Task: estimate the DFT-LDA result for Sc₃InN₄ in No. 221 ((001)-plane biaxial strain: +1%).
Answer: volume per atom 11 A^3/atom

Q: What does HSE06 hybrid DFT give for HfRhPb in No. 62?
A: The density of electronic states g(E) within roughly 0.4 eV on either side of the Fermi level is 0.446 states/eV per atom.

Q: What does PET-OMat-S+D3(BJ) (machine-learned potential) give for Sr₃PbS₄ in No. 123?
A: The ΔEf is -1.9 eV per atom.

Task: estimate the PET-OMAD-S+D3(BJ) (machine-learned potential) result for GaB₃N₄ in No. 44 (under 6 GPa).
Answer: volume per atom 9 A^3/atom